Computed values

Task: estimate the r²SCAN+rVV10 result for the reaction Ru(EtCp)2 → C14H17Ru* + H* (by C-H scission; Ru(EtCp)2 = bis(ethylcyclopentadienyl)ruthenium) at a full inhibitor layer of CF3COOH (bound by CF3COOH → C2O2F3* + ½ H2; 6.1 per nm²), less one molecule per cell, on pristine Cu(111) (1.48 nm² cell).
Answer: Bader charge of the reacting Cu atom at the transition state 0.21 e, Bader charge of the reacting C atom at the transition state -0.15 e and Bader charge of the reacting H atom at the transition state -0.18 e